HSE06 hybrid DFT gives the NbNiAl2 (110) surface (space group P4/mmm) (10.1 Å film) a near-Fermi-level density of states (DOS, window half-width ≈ 0.2 eV) of 0.360 states/eV per atom. HSE06 hybrid DFT gives the Nb6VPt (100) surface (space group I4/mmm) (11.4 Å film) a near-Fermi-level density of states (DOS, window half-width ≈ 0.2 eV) of 0.714 states/eV per atom. r2SCAN meta-GGA gives the RuCo3Ni3 (11-20) surface (space group R3m) (6.3 Å film) a near-Fermi-level density of states (DOS, window half-width ≈ 0.2 eV) of 1.048 states/eV per atom, a spin polarization ratio near the Fermi energy of -58.14 % and a maximum atom-resolved spin moment of 2.113 μ_B. AM05 predicts that PdNiSn2 (space group P-3m1) has a near-Fermi-level density of states (DOS, window half-width ≈ 0.2 eV) of 0.516 states/eV per atom and a mean carrier speed at the Fermi energy of 7.160 10⁵ m/s. HSE06 hybrid DFT gives Rh2ZnB (space group Cmcm) a near-Fermi-level density of states (DOS, window half-width ≈ 0.2 eV) of 0.265 states/eV per atom. BEEF-vdW gives the (001) surface of Ti2As (space group I4/mmm) (21.1 Å film) a near-Fermi-level density of states (DOS, window half-width ≈ 0.2 eV) of 0.940 states/eV per atom. optB88-vdW predicts that the L12 TaRh3 (111) surface (space group Pm-3m) (13.3 Å film) has a near-Fermi-level density of states (DOS, window half-width ≈ 0.2 eV) of 0.805 states/eV per atom. HSE06 hybrid DFT predicts that Ta2Ru (space group P4/mmm) has a near-Fermi-level density of states (DOS, window half-width ≈ 0.2 eV) of 0.526 states/eV per atom. r2SCAN+SOC gives TaCu2Zn3 (space group P4/mmm) a near-Fermi-level density of states (DOS, window half-width ≈ 0.2 eV) of 0.337 states/eV per atom. HSE06 hybrid DFT predicts that the Y5PtS4 (100) surface (space group I4/mmm) (7.8 Å film) has a near-Fermi-level density of states (DOS, window half-width ≈ 0.2 eV) of 0.419 states/eV per atom. HSE12s predicts that the Hf3TaNb2C6 (010) surface (space group C2/m) (14.4 Å film) has a near-Fermi-level density of states (DOS, window half-width ≈ 0.2 eV) of 0.227 states/eV per atom. r2SCAN meta-GGA gives the TaAu5 (010) surface (space group Amm2) (4.2 Å film) a near-Fermi-level density of states (DOS, window half-width ≈ 0.2 eV) of 0.505 states/eV per atom. HSE06 hybrid DFT gives the Ta4AuC2As (11-20) surface (space group P-6m2) (6.5 Å film) a near-Fermi-level density of states (DOS, window half-width ≈ 0.2 eV) of 0.406 states/eV per atom. r2SCAN meta-GGA predicts that the Hf2Rh2In (100) surface (space group P4/mbm) (3.8 Å film) (remark: doubtful) has a near-Fermi-level density of states (DOS, window half-width ≈ 0.2 eV) of 0.729 states/eV per atom. r2SCAN meta-GGA predicts that the (11-20) surface of Hf2Te3 (space group R-3) (10.3 Å film) has a near-Fermi-level density of states (DOS, window half-width ≈ 0.2 eV) of 0.412 states/eV per atom. N12 predicts that the CoPd2Al3 (110) surface (space group P4/mmm) (8.2 Å film) has a near-Fermi-level density of states (DOS, window half-width ≈ 0.2 eV) of 0.448 states/eV per atom, a spin polarization ratio near the Fermi energy of -10.25 % and a maximum atom-resolved spin moment of 0.384 μ_B. HSE06 hybrid DFT predicts that the Pd3AuIn (100) surface (space group Cmcm) (4.6 Å film) (remark: doubtful) has a near-Fermi-level density of states (DOS, window half-width ≈ 0.2 eV) of 0.434 states/eV per atom. HSE06 hybrid DFT predicts that VPd3 (space group Pm-3m) has a near-Fermi-level density of states (DOS, window half-width ≈ 0.2 eV) of 0.738 states/eV per atom, a spin polarization ratio near the Fermi energy of 37.72 % and a maximum atom-resolved spin moment of 2.159 μ_B. vdW-DF-cx gives LaIr2B2C (space group I4/mmm) a near-Fermi-level density of states (DOS, window half-width ≈ 0.2 eV) of 0.404 states/eV per atom. HSE06 hybrid DFT predicts that the AgIn8 (100) surface (space group I4/mmm) (14.7 Å film) (remark: doubtful) has a near-Fermi-level density of states (DOS, window half-width ≈ 0.2 eV) of 0.367 states/eV per atom. DFT (PBEsol) gives CeNi2Ge2 (space group I4/mmm) (remark: doubtful) a near-Fermi-level density of states (DOS, window half-width ≈ 0.2 eV) of 1.500 states/eV per atom. SOGGA predicts that a slab cut parallel to the (101) plane of Ta5Nb2 (about 10 Å thick ({710} on the underlying cubic axes)) has a near-Fermi-level density of states (DOS, window half-width ≈ 0.2 eV) of 1.061 states/eV per atom. r2SCAN+D3(BJ) predicts that a 2D sheet of TiSe2 (space group R-3m) (1 layer) has a near-Fermi-level density of states (DOS, window half-width ≈ 0.2 eV) of 0.272 states/eV per atom. DFT (PBEsol) predicts that Mn3Zn2Ga2 (space group C2/m) has a near-Fermi-level density of states (DOS, window half-width ≈ 0.2 eV) of 0.660 states/eV per atom, a spin polarization ratio near the Fermi energy of -22.09 %, a G_Hill of 44.74 GPa, an aggregate Young's modulus Y (VRH) of 118.5 GPa, a maximum atom-resolved spin moment of 2.806 μ_B and a Poisson's ratio (Hill) of 0.324.